Simulation summary

At the LDA level, In3Sc5N8 (Fmm2) shows a theoretical largest energy gap near the Fermi level of 1.315 eV and a theoretical highest occupied to lowest unoccupied eigenvalue gap of 1.315 eV.

At the PET-OMAD-S (machine-learned potential) level, K substituting for La (next to 3 As and 3 Se) in La8As4PSe3 (R-3m) (1 in 16) shows a substitutional energy of 1.4 eV.

According to PET-OMat-S (machine-learned potential), Ni4Ba4SiGe7 (Cm) has a G_H of 31.18 GPa, a Young's modulus E in the Hill approximation of 80.32 GPa, a maximum zone-centre vibrational frequency of the computational cell of 266.9 1/cm, a ν_VRH of 0.288, an isotropic aggregate V_P of 4.095 km/s and a polycrystalline shear wave velocity of 2.235 km/s.

According to PET-MAD-S 1.6 (machine-learned potential), Li_i⁰ in SnSi3C2Ge2 (Fmm2) (32-atom simulation cell, with respect to the elemental phases) (remark: doubtful: it relaxed to a cell whose proportions differ from the given one's by over 8%) has a formation energy E_f of 0.6 eV.

According to HSE06, a sheet of Pt3PdSe8 has a theoretical largest energy gap near the Fermi level of 1.418 eV and a theoretical highest occupied to lowest unoccupied eigenvalue gap of 1.418 eV.

At the HISS level, the Co4MgGe6 (0 0 1) surface (I-42m) (film thickness 12.9 Å) shows a density of states N(E) averaged over approximately E_F ± 0.2 eV of 0.161 states/eV per atom.

According to PBEsol, the GaAg2PdF6 (1 1 0) surface (P-1) (film thickness 6.5 Å) has a specific surface energy of 0.5 J/m^2.

According to r2SCAN, the niobium gallium carbide MAX phase (11-20) surface (film thickness 7.8 Å) has a mean NN distance of 2.276 Å, a separation of the film's two opposite outermost atomic planes of 6.252 Å and a shortest interatomic distance of 2.064 Å.

According to SevenNet-l3i5 (machine-learned potential), YLa4Se5 (I4/m) has a wavenumber of the lowest-lying optical phonon at the Brillouin zone centre (negative if imaginary) of 42.81 1/cm.

At the r2SCAN level, Re substituting for Pt in orthorhombic PtSi (Pnma) (1 in 16) shows a substitutional energy of 0.6 eV.

According to r2SCAN, Fe4PtPd2Ni3 (P4mm) has an E_form of -0.1 eV/atom.

According to r²SCAN+rVV10, Te_Se⁰ (site 4 of 8) in a sheet of Mo5Se8Te2 (30-atom simulation cell, with respect to the elemental phases) (remark: doubtful: it includes the strain energy of another functional's geometry) has a formation energy E_f of 0.7 eV.